Calculated properties

dissociation of SiH₃N(CH₃)₂* into SiH₂N(CH₃)₂* and H* on the Si-terminated C54 TiSi₂(111) surface precovered with 5.9 I atoms/nm², supercell area of 1.36 nm²
functional: optB88-vdW//rev-vdW-DF2
remark: the same calculation in rev-vdW-DF2 missed its lab check on clean surfaces' barriers; the layer has a lower arrangement that the search missed; the saddle has no imaginary mode on a rigid slab; the surface itself rearranges; any barrier to entering the layer is left out
energy of the transition state relative to the gas-phase reactant: 0.43 eV

reaction CO* → C* + O* on Mo(110) precovered with 2.3 acac per nm², 1.75 nm² cell, acac: acetylacetonate
functional: optB88-vdW//rev-vdW-DF2
remark: the same calculation in rev-vdW-DF2 missed its lab check on clean surfaces' barriers; the layer has a lower arrangement that the search missed; any barrier to entering the layer is left out
energy of the transition state relative to the gas-phase reactant: -1.15 eV

the reaction CH4* → CH3* + H* on Si-terminated IrSi(011) (axes b < a < c) precovered with 10.2 F per nm², 1.57 nm² cell
functional: r2SCAN+rVV10//rev-vdW-DF2
remark: the same calculation in rev-vdW-DF2 missed its lab check on clean surfaces' barriers; the layer has a lower arrangement that the search missed; the surface itself rearranges; the layer rearranges into a lower form than its reference; the search may have missed a lower arrangement of the layer; may include a further rebuilding of the surface; a reactant or product has no intact minimum
energy of the transition state relative to the gas-phase reactant: 0.86 eV
energy of the transition state less that on the clean surface, both relative to the gas: 0.11 eV

dissociation of adsorbed WOCl₄ into WCl₄* and O* on Si-terminated WSi₂(112) (tetragonal phase) bearing 4.8 CH₃ per nm², supercell area of 1.24 nm²
functional: optB88-vdW//rev-vdW-DF2
remark: the same calculation in rev-vdW-DF2 missed its lab check on clean surfaces' barriers
energy of the transition state relative to the gas-phase reactant: 0.36 eV

reaction Ru(CH2CHCHCH2)(PhEt)* → Ru(cyclo[C(CHCH3)CHCHCHCHCH])(CH2CHCHCH2)* + H* on Ru(0001) precovered with 5.0 O per nm², 1.59 nm² cell, PhEt: ethylbenzene
functional: rev-vdW-DF2
remark: this method missed its lab check on clean surfaces' barriers
energy of the transition state relative to the gas-phase reactant: -2.29 eV
energy of the transition state less that on the clean surface, both relative to the gas: 0.64 eV

the reaction Co(CH2CHCH2)(CO)3* → Co(CH2CHCH)(CO)3* + H* on Si-terminated CoSi2(111) precovered with 2.7 N(CH3)2 per nm², 1.49 nm² cell
functional: RPBE//rev-vdW-DF2
remark: any barrier to entering the layer is left out
energy of the transition state relative to the gas-phase reactant: 1.62 eV

SiH₂I₂* → SiH₂I* + I* step on Si-terminated NiSi₂(111) at a PF₃ precoverage of 1.7 nm⁻², supercell area of 1.15 nm²
functional: optB88-vdW//rev-vdW-DF2
remark: the same calculation in rev-vdW-DF2 missed its lab check on clean surfaces' barriers; any barrier to entering the layer is left out; only an estimate, as no saddle converged
energy of the transition state relative to the gas-phase reactant: -0.61 eV

transfer of one hydrogen atom from H₂O* to the surface, leaving OH*, on Rh(211) initially covered with 1.7 EtCp groups/nm², supercell area of 1.78 nm²
functional: r2SCAN+rVV10//rev-vdW-DF2
remark: the same calculation in rev-vdW-DF2 missed its lab check on clean surfaces' barriers; any barrier to entering the layer is left out; the slab's lower magnetic state isn't used
energy of the transition state relative to the gas-phase reactant: -0.02 eV

the reaction SiH3Cl* → SiH2Cl* + H* on Co/Si-terminated CoSi(100) precovered with 3.2 Me-amd per nm², 1.56 nm² cell, Me-amd: N,N'-dimethylacetamidinate
functional: rev-vdW-DF2
remark: this method missed its lab check on clean surfaces' barriers; the layer has a lower arrangement that the search missed; the surface itself rearranges; the layer rearranges into a higher form than its reference, and a lower one may exist
energy of the transition state relative to the gas-phase reactant: -0.34 eV

reaction Al(CH3)3* → Al(CH3)2* + CH3* on Al-terminated γ-TiAl(110) precovered with 6.6 I per nm², supercell area of 1.37 nm²
functional: rev-vdW-DF2
remark: this method missed its lab check on clean surfaces' barriers; the saddle has no imaginary mode on a rigid slab; the surface itself rearranges; the layer rearranges into a higher form than its reference, and a lower one may exist; may include a further rebuilding of the surface; getting through the layer probably has a higher barrier
energy of the transition state relative to the gas-phase reactant: 1.17 eV

dissociation of adsorbed Ta(CH₃)₃Cl₂ into adsorbed Ta(CH₂)(CH₃)₂Cl₂ and H on the Ta-covered, Al-terminated Al₃Ta(110) surface (17.9 Ta nm⁻²), supercell area of 1.4 nm²
functional: optB88-vdW//rev-vdW-DF2
remark: the same calculation in rev-vdW-DF2 missed its lab check on clean surfaces' barriers
energy of the transition state relative to the gas-phase reactant: -5.07 eV

dissociation of adsorbed Si₂Cl₆ into SiCl₂SiCl₃* and Cl* on Si-terminated MoSi₂(112) (tetragonal phase) bearing 8.1 CO per nm², supercell area of 1.24 nm²
functional: r2SCAN+rVV10//rev-vdW-DF2
remark: the same calculation in rev-vdW-DF2 missed its lab check on clean surfaces' barriers; the layer has a lower arrangement that the search missed; the surface itself rearranges; the layer rearranges into a lower form than its reference; may include a further rebuilding of the surface; only an estimate, as no saddle converged
energy of the transition state relative to the gas-phase reactant: 1.26 eV